First-principles data

## orthorhombic CdMgO₄Zn₂ [Amm2]
PET-MAD-S 1.6 (machine-learned potential) results
volume: 13.4 Å^3/atom

## orthorhombic S₃SeW₂ [Pmc2₁]
PBE+D3(BJ) results
formation energy: -0.86 eV per atom

## hexagonal MoP, Se dopant on a P site (SeP), biaxial ε_∥ = +2% on (0001), doping level 1/18
PBE results
substitutional energy: 1.40 eV

## orthorhombic Ba₅CdO₆ [Pmmm]
SevenNet-l3i5 (machine-learned potential) results
maximum zone-centre phonon frequency ω_max of the modelled cell: 396.5 cm-1

## β-N₄Si₃ [P6₃/m], (0001) surface plane, 4.4 Å thick film
PBEsol results
IP: 5.88 eV

## InGaAs2 [P3m1], neutral In-on-Ga antisite, 36-atom cell, from the pure elements
PBE+D4 results
remark: doubtful: it includes the strain energy of another functional's geometry
formation enthalpy: 0.22 eV

## rhombohedral AlCdInO₄ [R3m]
PBE results
m_h* (harmonic average over directions): 2.758 mₑ
Hill-averaged shear modulus G_H: 38.89 GPa
E_VRH: 107.4 GPa
C11: 204.0 GPa
C12: 109.6 GPa

## trigonal AgIn₃Ni [P3m1], (112̄0) surface plane, 9.3 Å thick film
PBE results
mean distance to the closest neighbouring atom: 2.705 Å
separation of the film's two opposite outermost atomic planes: 7.764 Å
separation of the closest pair of atoms: 2.589 Å

## PdAuAl4 [R-3m]
PET-OMAD-S (machine-learned potential) results
volume: 17.5 Å^3/atom

## orthorhombic Bi₂Ga₃P [Imm2], (100) surface plane, 4.2 Å thick film
PBEsol results
mean distance to the closest neighbouring atom: 2.444 Å
separation of the film's two opposite outermost atomic planes: 3.001 Å
separation of the closest pair of atoms: 2.303 Å

## FeSi-type OsSi [P213], Co substituting for Os, 25% Co
LDA results
remark: doubtful: the moment doesn't fit the electron count, so bands are partly filled on this k-mesh
net spin magnetisation per cell: 0.842 μB
maximum local spin moment: 0.469 μB

## Sr2OS [R-3m], (11-20) surface, 7.9 Å film
HSE06@PBE results
electron affinity χ: 1.78 eV

## TiTaMo6 [P4/mmm], Mg substituting for Ti, 1 in 4
MS2 results
remark: doubtful: it includes the strain energy of another functional's geometry
substitutional energy: 2.40 eV

## wurtzite ClLi, (112̄0) surface plane, 9.8 Å thick film
PBE results
surface energy σ: 0.20 J/m2

## monoclinic HfN₈Zr₇ [C2/m], Bi dopant on a Zr site (BiZr) (site 2 of 4), site fraction 1/14
r²SCAN results
mean density of states in a window of roughly ±0.4 eV centred on E_F: 0.328 states/eV per atom

## Li2TaNbO6 [R3], neutral Nb vacancy, 40-atom cell
PBE results
average outward breathing displacement of the defect's nearest neighbours: 0.322 Å
maximum host-atom displacement Δr_max: 0.601 Å

## cubic Ag₃CuI₄ [P4̄3m]
PET-MAD-S 1.6 (machine-learned potential) results
compression modulus: 31 GPa

## tetragonal CsO2 [I4/mmm], (100) surface, 6.7 Å film
PBE results
surface energy σ: 0.20 J/m2

## Sr2ZrTiO6 [I4/m], (100) surface, 11.2 Å film
PBEsol results
electron affinity χ: 3.16 eV

## Ag [Fm-3m]
r2SCAN+rVV10 results
mean density of states in a window of roughly ±0.4 eV centred on E_F: 0.292 states/eV per atom
free-carrier plasma energy averaged over all directions: 9.384 eV
direction-averaged ρλ: 8.422 10⁻¹⁶ Ω m²
lab value: plasma energy 9.1 eV (Drude, interband term separate)

## Nb2WMo2 [C2/m], (110) surface, 8.5 Å film
revPBE results
remark: doubtful: it includes the strain energy of another functional's geometry
surface energy σ: 2.67 J/m2

## rhombohedral Al₂InN₄Y [R3m], (112̄0) surface plane, 7.8 Å thick film
HSE06 results
IP: 4.54 eV

## tetragonal PtZnZr₂ [P4mm], (110) surface plane, 4.7 Å thick film
PBEsol results
work function Φ: 4.07 eV

## tetragonal Cu₄KS₃ [P4/mmm]
PBEsol results
lattice constant a: 3.814 Å
unit cell dimension c: 9.196 Å
lab value: a = 3.899, c = 9.262 Å (Cu4KS3 type)